* TaNbC2 in No. 123, neutral V_Nb, simulation box of 32 atoms: DFT-PBEsol DOS within ~0.4 eV of EF 0.326 states/eV per atom
* Ga3N2P in No. 186, C_N (site 1 of 2), x_C = 8.33%: DFT-PBEsol DOS within ~0.4 eV of EF 0.065 states/eV per atom
* Fe3Co2Pt in No. 65: DFT (r2SCAN) DOS within ~0.4 eV of EF 0.833 states/eV per atom, spin polarisation of the electronic states near the Fermi level -68.45 %, largest atomic spin magnetic moment 2.945 μB
* LiMg14Sn in No. 38, neutral Li_Mg (site 7 of 7), simulation box of 32 atoms: DFT-PBEsol DOS within ~0.4 eV of EF 0.390 states/eV per atom
* Ti3ZrCrN5 in No. 8: LAK (remark: doubtful: the k-mesh, or the interpolation on it, may be too coarse) DOS within ~0.4 eV of EF 0.397 states/eV per atom
* Ti7CN6 in No. 166: DFT-PBE DOS within ~0.4 eV of EF 0.381 states/eV per atom
* HfSnS4, Cl_S (next to 2 Hf and 1 Sn) in a sheet, x_Cl = 4.17%: DFT-PBE DOS within ~0.4 eV of EF 0.079 states/eV per atom
* Ta3Nb4VN8 in No. 8: DFT-PBE DOS within ~0.4 eV of EF 0.126 states/eV per atom
* Ti2WSi5Ge in C2: PBEsol+SOC DOS within ~0.4 eV of EF 0.308 states/eV per atom
* Ge3Si5C5Sn3 in Pm, B substituting for C (site 5 of 5), 20% B: rev-vdW-DF2 DOS within ~0.4 eV of EF 0.118 states/eV per atom
* Co3Al8 in C2/m: DFT (LDA) DOS within ~0.4 eV of EF 0.421 states/eV per atom
* HfZrAs3Se in Cmm2, P substituting for As (5-fold site), under +3% of biaxial strain in the (110) plane (on the ordered crystal's own axes), 1 in 12: DFT (LDA) DOS within ~0.4 eV of EF 0.232 states/eV per atom
* anti-CdI2-type tantalum hemicarbide: DFT-PBE DOS within ~0.4 eV of EF 0.278 states/eV per atom
* Ni2GaAl in No. 123: revTPSS DOS within ~0.4 eV of EF 0.447 states/eV per atom
* TaAl5 in P6322, Hg substituting for Al (site 2 of 3), 3.33% Hg: r²SCAN+SOC DOS within ~0.4 eV of EF 0.422 states/eV per atom
* Pb2Si4C5Ge in No. 8: PBE+D3(BJ) DOS within ~0.4 eV of EF 0.078 states/eV per atom
* LuCoMnSi2 in I-4m2, Ti substituting for Lu, 1 in 5: DFT-PBE DOS within ~0.4 eV of EF 0.780 states/eV per atom, spin polarisation of the electronic states near the Fermi level -35.92 %, net magnetic moment of the simulation cell (spin only) 11.1 μB, largest atomic spin magnetic moment 2.180 μB
* ZrTiSi4 in No. 38, As_Si (site 4 of 4), 1/20 substitution: DFT-PBEsol DOS within ~0.4 eV of EF 0.320 states/eV per atom
* VTiCN in No. 160, Hf_Ti, 1/7 substitution: PW91 DOS within ~0.4 eV of EF 0.423 states/eV per atom
* TaW3S7Se in No. 156, neutral V_S (site 5 of 7), simulation box of 36 atoms: rev-vdW-DF2 DOS within ~0.4 eV of EF 0.214 states/eV per atom
* CdSnTe3 in No. 160, Sb_Sn, x_Sb = 25%: DFT-PBE DOS within ~0.4 eV of EF 0.598 states/eV per atom
* SnReS4 in No. 187, Se_S (next to 3 Re), 1/16 substitution: DFT (LDA) DOS within ~0.4 eV of EF 0.355 states/eV per atom
* A15 trimolybdenum silicide, As_Si, 1/8 substitution: DFT-PBE DOS within ~0.4 eV of EF 0.508 states/eV per atom
* TaMoN2 in No. 164: DFT (r2SCAN) DOS within ~0.4 eV of EF 0.409 states/eV per atom